{"formula": "AlHfW", "sg": "P6̄m2", "case": "same cell size and shape as TiWAl", "xc": "PBE", "DOS(EF) [states/eV per atom]": 0.387, "⟨vF⟩ [10⁵ m/s]": 6.594}